First-principles data

Al_Ge (site 1 of 2) in Bi1 Ge2 Sc1 Te5 in R3m (doped with 12.5% aluminum) was studied in MS-PBEl, where its near-Fermi-level density of states (DOS, window half-width ≈ 0.4 eV) equals 0.334 states/eV per atom. Ga1 Ta1 V2 in P4/mmm was studied in OFR2, where its near-Fermi-level density of states (DOS, window half-width ≈ 0.4 eV) equals 0.842 states/eV per atom. Ag1 Ca2 In5 in I4/mmm was studied in DFT (LDA), where its near-Fermi-level density of states (DOS, window half-width ≈ 0.4 eV) equals 0.488 states/eV per atom. Va_Ta⁰ in Fe3 Ta2 V1 in P6₃/mmc (calculated in a cell of 36 atoms) was studied in vdW-DF2, where its near-Fermi-level density of states (DOS, window half-width ≈ 0.4 eV) equals 1.328 states/eV per atom, its spin polarization ratio near the Fermi energy equals -7.93 %, its total spin moment ms of the cell equals 17.14 μB and its maximum site-projected spin moment equals 1.171 μB. Within HSE03+SOC, Va_Se⁰ (site 2 of 6) in a sheet of Pd1 Se6 W1 Zr1 (calculated in a cell of 27 atoms) is found to have a near-Fermi-level density of states (DOS, window half-width ≈ 0.4 eV) of 0.109 states/eV per atom. Cu1 Mo1 Ni2 in P4/mmm was studied in DFT-PBEsol, where its near-Fermi-level density of states (DOS, window half-width ≈ 0.4 eV) equals 0.807 states/eV per atom. Within OFR2, Bi_Nb in K2 Nb1 O6 Sn1 in Fm3̄m (1-in-4 replacement) is found to have a near-Fermi-level density of states (DOS, window half-width ≈ 0.4 eV) of 0.506 states/eV per atom. Within DFT-r2SCAN, Va_Ti⁰ (site 3 of 5) in C2 N4 Nb1 Ti5 in P3m1 (calculated in a cell of 48 atoms) is found to have a near-Fermi-level density of states (DOS, window half-width ≈ 0.4 eV) of 0.317 states/eV per atom. Within DFT-HSE06, Mo3 Ta2 in R3̄m is found to have a near-Fermi-level density of states (DOS, window half-width ≈ 0.4 eV) of 0.398 states/eV per atom. Within DFT-HSE06, Ru_Fe in hexagonal iron germanide in P6/mmm (1-in-18 replacement) is found to have a near-Fermi-level density of states (DOS, window half-width ≈ 0.4 eV) of 0.338 states/eV per atom, a spin polarization ratio near the Fermi energy of 5.03 %, a total spin moment ms of the cell of 41.45 μB and a maximum site-projected spin moment of 2.690 μB. Va_Ba⁰ (site 1 of 2) in Ag1 Ba2 Cu1 in R3m (calculated in a cell of 28 atoms) was studied in SG4, where its near-Fermi-level density of states (DOS, window half-width ≈ 0.4 eV) equals 0.764 states/eV per atom. Within DFT-PBEsol, Va_Ge⁰ (11-fold site) in Fe3 Ge2 Ti2 in R3m (calculated in a cell of 28 atoms) is found to have a near-Fermi-level density of states (DOS, window half-width ≈ 0.4 eV) of 0.933 states/eV per atom, a spin polarization ratio near the Fermi energy of -27.67 %, a total spin moment ms of the cell of 5.907 μB and a maximum site-projected spin moment of 1.555 μB. La substituting for Sr in SrPdAgSi2 in I-4m2 (1 in 5) was studied in MGGAC, where its near-Fermi-level density of states (DOS, window half-width ≈ 0.4 eV) equals 0.389 states/eV per atom. Sc_Zr in Cr1 N6 Ti3 Zr2 in P1̄ (1-in-4 replacement) was studied in DFT-HSE06 (remark: doubtful: the cell isn't fully relaxed), where its near-Fermi-level density of states (DOS, window half-width ≈ 0.4 eV) equals 0.273 states/eV per atom, its spin polarization ratio near the Fermi energy equals -20.46 %, its total spin moment ms of the cell equals 3.755 μB and its maximum site-projected spin moment equals 2.468 μB. Ge4 Ni3 Pt1 Ru3 in P3m1 was studied in rev-vdW-DF2, where its near-Fermi-level density of states (DOS, window half-width ≈ 0.4 eV) equals 0.734 states/eV per atom. Within DFT-HSE06, Ni_Zn (5-fold site) in Ag1 Au4 Sr2 Zn3 in C222 (1-in-9 replacement) is found to have a near-Fermi-level density of states (DOS, window half-width ≈ 0.4 eV) of 0.344 states/eV per atom.